r²SCAN+rVV10 gives Cd2At3Br (Pmm2) a formation energy of -0.6 eV/atom.

r2SCAN gives Al5LaZn7 (Imm2) a formation energy of -0.2 eV/atom.